DFT results

We ran r2SCAN+rVV10 on Tl3Pb4Bi (No. 53) and found that its volume is 30.2 Å³/atom.